{"compound": "freestanding Al₂O₃ thin film with (001) surfaces and 5 cation layers derived from the bulk θ structure (C2/m)", "system": "indexed with a = 11.8 Å, b = 2.9 Å, c = 5.6 Å, no adsorbates", "method": "r2SCAN+rVV10", "remark": "not checked against measurements", "separation of cation layers 2 and 3 (layer 1 at the face with the higher vacuum level) [angstrom]": 2.883}